With DFT-r2SCAN, we obtain for Tl2PuO4 (space group Pbam) an E_f of -1.89 eV per atom.

With DFT-r2SCAN, we obtain for K2La8O8Te5 (space group I4/mmm) an E_f of -2.99 eV per atom.

Calculations on Nb15O37 (space group C2/m) with DFT-r2SCAN yield an E_f of -2.88 eV per atom.

With DFT-r2SCAN, we obtain for Ti6N7 (space group Cm) an E_f of -1.80 eV per atom.

Calculations on thorium oxide telluride (ThOTe) (space group P4/nmm) with r2SCAN+rVV10 yield an E_f of -2.93 eV per atom.

In the lab, BiCuSe2 (phase not stated) shows a formation enthalpy of -105.9 kJ/mol (298 K, EMF). With DFT-r2SCAN, we obtain for BiCuSe2 (space group Pnma) an E_f of -0.31 eV per atom.

With DFT-r2SCAN, we obtain for Th2CTe (space group R-3m) an E_f of -0.99 eV per atom.

With r2SCAN+U+rVV10, we obtain for Ca7CuW8O32 (space group P-4) an E_f of -2.65 eV per atom.

With DFT-r2SCAN, we obtain for Th10Pt8Sn5 (space group P4/mbm) an E_f of -1.09 eV per atom.

Calculations on Zn2ScTi2TaO10 (space group Pmmn) with DFT-r2SCAN yield an E_f of -2.92 eV per atom.

With r2SCAN+rVV10, we obtain for RhZn6GaSb8 (space group P1) an E_f of -0.03 eV per atom.

With DFT-r2SCAN, we obtain for CaTi(BO3)2 (space group R-3) an E_f of -3.04 eV per atom.

Calculations on PtTi9O20 (space group I-4) with DFT-r2SCAN yield an E_f of -3.02 eV per atom.

Calculations on ZrW2O6 (space group P21/c) with DFT-r2SCAN yield an E_f of -2.61 eV per atom.

Calculations on Hf2Al (space group P63/mmc) with DFT-r2SCAN yield an E_f of -0.31 eV per atom.

With DFT-r2SCAN, we obtain for La3Mg3HfNbO12 (space group Ia-3) an E_f of -3.43 eV per atom.

With DFT-HSE06, we obtain for Y2MgZrO6 (space group P21/c) an E_f of -3.46 eV per atom.

With DFT-HSE06, we obtain for CsScTe2 (space group R-3m) an E_f of -1.43 eV per atom.

With DFT-r2SCAN, we obtain for CoCuBeSi (space group F-43m) an E_f of -0.16 eV per atom.

With DFT-r2SCAN, we obtain for FePt2Be (space group P4/mmm) an E_f of -0.57 eV per atom.

Calculations on Pa2UTa3C6 (space group P63/mcm) with DFT-r2SCAN yield an E_f of -0.63 eV per atom.

With DFT-HSE06, we obtain for GaAlO3 (space group R-3) an E_f of -2.54 eV per atom.

With DFT-r2SCAN, we obtain for K2MnPt9Si5 (space group C2) an E_f of -0.67 eV per atom.

Calculations on TlLa3O5 (space group R-3m) with DFT-r2SCAN yield an E_f of -3.17 eV per atom.